r2SCAN+rVV10 predicts that RbTiO10N3 (P2_1, no. 4) has a compression modulus of 15 GPa. r²SCAN gives cesium copper niobium telluride (Cs2CuNbTe4) (Pbcm, no. 57) an atomic volume of 40.1 Å³/atom. r²SCAN gives ordered Ge0.5Si0.5As (Cm, no. 8) an atomic volume of 27.3 Å³/atom. HSE06 with spin-orbit coupling where it matters, averaged at 300 K gives monoclinic CuO (C2/c) (remark: without spin-orbit coupling) an average effective mass of holes with the HSE06 hybrid functional of 1.32 m0. When CuO (C2/c) is measured, the hole mass is 0.5 m_e (monoclinic, polycrystal, 4.2 K, polaron mass, photoexcited holes, 35 GHz, cyclotron resonance).